{"compound": "(Si2Al)≡N• dangling bond near the Si3N4/polar Al0.25Ga0.75N interfaces", "system": "1.1 Å into the amorphous Si3N4 from interface 1, the metal face, (0001), of Al0.25Ga0.75N against Si3N4", "method": "HSE06", "remark": "one site in one model; the carrier is trapped on other atoms nearby; this method missed its lab check", "isotropic N-14 hyperfine coupling of the atom with the most spin (charge state 0) [MHz]": 23.5}
{"compound": "Si(001)/Si4O5N2 interface", "system": "Si dangling bond (backed by three Si, a model of the Pb1 centre) with N in place of the Si near the interface, in the silicon, 1.1 Å away from interface 2", "method": "HSE06", "remark": "one site in one model; this method missed its lab check", "isotropic N-14 hyperfine coupling of the atom with the most spin (charge state +1) [MHz]": 20.2}